Within r2SCAN meta-GGA, O as a dilute alloying solute in scandium hafnium carbide (Sc6Hf15C19) in P-3 is found to have a heat of solution of O on C's site of -8.20 eV, a heat of solution of O on C's site at saturation of -1.35 eV and a change of volume by one atom of O on C's site of -5.6 Å³.
O as a dilute alloying solute in KC2Sb in P2_1/m was studied in r2SCAN meta-GGA, where its heat of solution of O on C's site equals 3.34 eV, its heat of solution of O on C's site at saturation equals 6.42 eV and its change of volume by one atom of O on C's site equals -4.1 Å³.